Simulation summary

formula	space group	case	theory	remark	result
TiSn₄S₈Se₂	C2/m	-	HSE06+D3(BJ)	-	calculated band gap 0.89 eV
SnGe₃Te₄	Pm	aluminum dopant on a germanium site (site 2 of 3), 1 of 12 replaced	PET-OMat-S (machine-learned potential)	doubtful: it includes the strain energy of another functional's geometry	substitution energy -0.07 eV
beryllium diphosphide (BeP₂)	P2₁/c	(0 0 1) facet, film 6.9 angstroms in thickness	HSEsol	-	CBM depth below vacuum 3.68 eV
ZrCuSiP	P4/nmm	(100) surface, 3.6 Å film	r2SCAN meta-GGA	-	calculated band gap 0.00 eV
WMoS₄	Cmm2	ultrathin sheet, 1 monolayer	rVV10	-	cleaving energy 0.43 J/m²
(1 0 0)-oriented Ba₂Sr₈Mg surface	C2/m	film 8.3 angstroms in thickness	HSE12s	-	work function φ 2.43 eV
Zn₅Hg₃Se₄Te₄	Cm	-	PET-OMAD-S+D3(BJ) (machine-learned potential)	-	volume 26.3 Å^3/atom
Mg₆STe₅	C2/m	-	RS-DDH	-	calculated band gap 1.14 eV
Bi₂Pd	Pa-3	lead dopant on a bismuth site, 1 of 16 replaced	DFT (PBEsol)	-	DOS near EF (about ±0.4 eV) 0.492 states/eV per atom
(0 1 0)-oriented In₂F₃ surface	C2/m	film 8.6 angstroms in thickness	HSE06 hybrid DFT	-	calculated minimum direct band gap 2.505 eV
SrCaZr₂O₆	I-42m	-	vdW-DF-C09	doubtful: it includes the strain energy of another functional's geometry	formation energy referenced to the I4/mcm phases of SrZrO₃ and CaZrO₃ -1.349 meV per atom
MgZnSi2As4	Ama2	-	r2SCAN meta-GGA	-	volume 22.8 Å^3/atom
Ra₂LuMoO₆	Fm-3m	-	DFT (PBEsol)	-	Voigt-Reuss-Hill Poisson ratio ν_VRH 0.257; longitudinal sound velocity vl (polycrystalline) 5.406 km s⁻¹; polycrystalline transverse sound velocity 3.092 km s⁻¹; θD from elastic constants 419.0 K
Ba₂LiAg₃Ge₄	P-4m2	-	PET-OMat-S (machine-learned potential)	-	volume 23.7 Å^3/atom
Co3CuAl4	P4/mmm	Ga substituting for Al (13-fold site), 1 in 16	HSE06 hybrid DFT	-	DOS near EF (about ±0.4 eV) 0.233 states/eV per atom
Ga₂Al₂As₃Sb	Cm	germanium dopant on an antimony site (site 2 of 2), 1 of 6 replaced	DFT (PBEsol)	-	substitution energy 0.19 eV
In₂AlAs₃	C222₁	-	PET-OMAD-S (machine-learned potential)	-	volume 26.3 Å^3/atom
Zr₂In	P6₃/mmc	-	r2SCAN meta-GGA	-	volume 22.4 Å^3/atom
InGaO2	R-3m	(11-20) surface, 6.0 Å film	DFT (PBEsol)	-	valence band maximum below the vacuum level 4.50 eV
Mg₂GeSnN₄	I-4	-	DFT (PBEsol)	doubtful: it relaxed to a cell whose proportions differ from the given one's by over 8%	calculated band gap 1.72 eV
V₂Se₃	C2/m	ultrathin sheet, 1 monolayer	SOGGA	-	work function φ 4.91 eV
(11-20)-oriented CdZn₃Se₂Te₂ surface	R3m	film 6.3 angstroms in thickness	HISS	-	calculated minimum direct band gap 2.882 eV
Sc₂SiTe	R-3m	arsenic dopant on a silicon site, 1 of 7 replaced	optB88-vdW	doubtful: it includes the strain energy of another functional's geometry	substitution energy -1.79 eV
Au₅Ag₂Zn₅	C2/m	palladium dopant on a gold site (next to 4 Ag, 2 Au and 6 Zn), 1 of 15 replaced	PET-OMat-S (machine-learned potential)	-	substitution energy -0.54 eV